Simulation summary

Within LAK + Landauer transport, Cu-for-Co substitution at the Σ9 (221)[1$\bar{1}$0] STGB of fluorite-structured CoSi$_{2}$ (2.36 solute atoms/nm²) (remark: the same calculation in r2SCAN missed its lab check on pure metals' clean boundaries; may not be converged) is found to have a specific resistance added to the clean boundary's of 0.060 fΩ m², a specific resistance of 2.12 fΩ m², a mean electron reflection probability of 63.1 % and a Landauer conductance per area of 0.2977 ×10¹⁵ S/m².

the reaction Ru(Me-amd)(CO)* → Ru(CO)* + Me-amd* on Al/Ru-terminated RuAl(110) (Me-amd: N,N'-dimethylacetamidinate) was studied in harmonic transition-state theory on r2SCAN+rVV10//rev-vdW-DF2 (remark: the same calculation in rev-vdW-DF2 missed its lab check on barriers; the slab's lower magnetic state isn't used), where its log10 of the forward rate constant in s⁻¹ (200 °C) equals 5.4, its log10 of the forward rate constant in s⁻¹ (300 °C) equals 6.7, its log10 of the forward rate constant in s⁻¹ (400 °C) equals 7.6 and its log10 of the backward rate constant in s⁻¹ (300 °C, per site at unit coverages) equals 11.0.

The $\mathrm{Si_{Hf}}$–$\mathrm{Si_{Hf}}$ center in polar orthorhombic hafnia (Pca2$_{1}$) (charge +1, spin 1/2, about C1 symmetry, nucleus: Si with 4 O at 1.64 to 1.67 Å, part of the defect, 2.84 Å from the atom with the most spin) was studied in HSE06 (remark: a lower, rearranged state exists; the electron may be partly the host's own; the isotropic part lacks core polarization), where its isotropic ²⁹Si hyperfine coupling a equals 3.27 MHz and its axial ²⁹Si hyperfine coupling b (A∥ = a + 2b) equals -0.34 MHz.

One impact of a neutral 15 eV Ar atom on clean (0001)-oriented ruthenium surface (normal incidence, impact parameter 0.77 Å to a topmost Ru and 1.30 Å to a second Ru 2.0 Å below the top, T = 0 K, at maximum force on the projectile) was studied in r2SCAN+rVV10 on r2SCAN geometries (remark: not checked against measurements; one trajectory, not a mean), where its potential energy (relative to the slab at rest and the projectile far away) equals 9.83 eV.

The $\mathrm{B_{C}}$–$\mathrm{B_{Si}}$ center in zinc-blende silicon carbide (3C polytype, charge state +1, S = 1/2, approximately Cs symmetry) was studied in r2SCAN on HSE06 geometries (remark: probably depends on the cell's size), where its net spin on all the B atoms equals 0.22 electrons, its net spin on all the C atoms equals 0.65 electrons and its net spin on all the Si atoms equals 0.13 electrons.

The $\mathrm{Fe_{Ga}}$–$\mathrm{Ge_{Ga}}$ center in wurtzite gallium nitride (P6$_{3}$mc) (charge 0, spin 2, about C1 symmetry, nucleus: Fe with 4 N at 2.02 to 2.10 Å, part of the defect and with the most spin) was studied in r2SCAN on HSE06 geometries, where its net spin on the atom (in its Voronoi cell) equals 3.549 electrons.

The reaction O-H* + O-GeI3* → (O)2GeI2* + HI (later ligand exchange; following O-H* + GeI4 → O-GeI3* + HI; the grafted Ge is bonded to one O of the surface) on amorphous SiO2 with 4.1 OH per nm² (1.45 nm² cell) was studied in HSE06-D3(BJ)//r2SCAN+rVV10 (remark: r2SCAN+rVV10 missed its lab check on barriers; one patch of a glass that a learned potential made), where its activation barrier equals 1.58 eV and its reverse barrier (from the adsorbed products) equals 0.77 eV.

Within optB86b-vdW on r2SCAN geometries, W impurity in titanium disilicide (TiSi$_{2}$) (Cmcm) (chemical potentials bounded by the elemental phases or spontaneous vacancy formation, competing compounds not considered) (remark: not checked against measurements) is found to have an equilibrium activation energy of diffusion as an interstitial, from its most stable site (Ti-rich) of 5.44 eV and an equilibrium activation energy of diffusion as an interstitial, from its most stable site (Si-rich) of 6.23 eV.

Within HSE06, the $\mathrm{Ga_{Hf}}$–$\mathrm{Ti_{Hf}}$ center in ordered Hf$_{0.5}$Zr$_{0.5}$O$_{2}$ (Pc) (atomically ordered alloy, global-minimum geometry for each charge state q) (remark: the pair may not be bound; the supercell may bias an open shell's anisotropy; not checked against measurements) is found to have a lowest principal value of the elastic dipole (positive if it expands the crystal) (charge -3, Fermi level at the valence band top) of 1.8 eV, a middle principal value of the elastic dipole (positive if it expands the crystal) (charge -3, Fermi level at the valence band top) of 6.9 eV and a highest principal value of the elastic dipole (positive if it expands the crystal) (charge -3, Fermi level at the valence band top) of 12.4 eV.

A Ga atom (bonded to 4 O at 1.85 to 1.91 Å) (the higher in coupling of 2 such) in amorphous In-Ga-Zn-O (In:Ga:Zn = 1:2:1) (undefected host, quenched structure no. 5) was studied in LAK on r2SCAN geometries (remark: such values missed their lab check; a learned potential made the glass), where its quadrupole coupling C_Q of ⁷¹Ga equals 21.9 MHz.

Within PBE0-D3(BJ) on r2SCAN+rVV10 geometries, the reaction Si-H + NH3 → Si-NH2 + H2 of one molecule with one Si-H bond in Si$_{52}$N$_{56}$H$_{16}$ model of Si-rich a-SiN:H with 13% hydrogen content (at one 1.49 Å Si–H bond selected for a low transition-state energy, attacked Si coordinated by 2 H and 2 N, leaving H by 1 Si) (remark: not checked against measurements; the glass is a bond-switching model) is found to have an energy of the molecule beside the bond before it reacts (relative to the free gas and the empty glass) of -0.31 eV.

The recoil ejection of F from the surface of MgO(100) with each replaced O exchanged for 2 F, 2.8 per nm², starting from the bare surface (primary knock-on atom F, 2.01 Å deeper than the outermost atom, 4 F–Mg bonds to the slab, directed along the normal toward vacuum, 1.41 nm² cell, 0 K) was studied in RPBE on r2SCAN geometries (remark: not checked against measurements), where its frozen-atom removal energy (to take neutral F far away with every atom frozen) equals 6.98 eV.

The band of the rock of BH2 bonded to Si and Sn (one mode per cell) at the reacting site after the step BH3(g) → BH2* + H* (at the two atoms of one dimer (bare Si and bare Sn)) on clean, 2×1-reconstructed (001) face of silicon (cell covering 2.4 square nanometres) was studied in r2SCAN+rVV10 (remark: the product may have lower forms), where its harmonic wavenumber equals 548 cm-1 and its harmonic wavenumber with D in place of H equals 413 cm-1.

Within transition-state theory with Eckart tunneling on PBE0-D3(BJ)//ωB97X-D3(BJ), the ligand redistribution BCl$_{2}$CH$_{3}$(g) + Al(CH$_{3}$)$_{3}$(g) → BCl(CH$_{3}$)$_{2}$(g) + Al(CH$_{3}$)$_{2}$Cl(g) (remark: not checked against measurements; overstated, as the saddle lies below the reactants) is found to have a log10 of the rate constant in cm³ molecule⁻¹ s⁻¹ (100 °C, high-pressure limit) of -14.2, a log10 of the rate constant in cm³ molecule⁻¹ s⁻¹ (200 °C, high-pressure limit) of -14.3, a log10 of the rate constant in cm³ molecule⁻¹ s⁻¹ (300 °C, high-pressure limit) of -14.3 and a log10 of the rate constant in cm³ molecule⁻¹ s⁻¹ (400 °C, high-pressure limit) of -14.3.

Within HISS, interstitial O in amorphous In-Ga oxide (In:Ga = 1:5) (mean over sites) (remark: a learned potential made the glass; not checked against measurements; a lower hop is often missed) is found to have a lowest single-hop barrier (charge -2, the spare oxide ion moves on) of 0.99 eV.

Within HSE06-D3(BJ)//r2SCAN+rVV10, the etch step (*Ge)(*GeH)2Ge• + PF5(g) → (*Ge)(*GeH)2GeF + PF4(g) (the dangling bond taking F from PF5) on (110) surface of germanium with every outermost atom terminated by a single hydrogen atom (computational cell spanning 1.36 nm² in the surface plane) (remark: this method missed its lab check on barriers; semilocal DFT tends to lower or remove radicals' barriers) is found to have a transition-state energy (relative to the separated reactants) of 0.65 eV and a reverse barrier (from the adsorbed products) of 0.28 eV.